YTa3O6 [P-62m], temperature: 300
functional: Boltzmann equation in PET-MAD, on a structure that the potential relaxed and DFT didn't
orientationally averaged κph at T = 300 K from the BTE with MLIP force constants: 35.32 W m-1 K-1
lattice thermal conductivity (LTC) along the highest-LTC direction, MLFF-based BTE, 300 K: 45.80 W m-1 K-1
min. principal κL (300 K, BTE, MLIP): 14.35 W m-1 K-1
lattice thermal conductivity anisotropy ratio κ_max/κ_min at 300 K (BTE, machine-learned potential): 3.19
average lattice thermal conductivity without isotope scattering at 300 K from the Boltzmann transport equation with a machine-learned interatomic potential: 35.34 W m-1 K-1
MLIP-BTE average phonon linewidth normalized by frequency at 300 K: 0.45 %

NaFePO4 [Pna21]
functional: HSE06, on the structure from r²SCAN+U
optical dielectric constant: 2.42

Sc4SiS2 [Cmcm]
functional: Meep, on r²SCAN
wire-grid polarizer extinction ratio at 365 nm: 21.3 dB
pass-axis transmittance of the wire grid at 365 nm: 65 %

bismuth disulfide (20-1) [C2/m]
functional: r²SCAN+rVV10
ionisation energy: 4.80 eV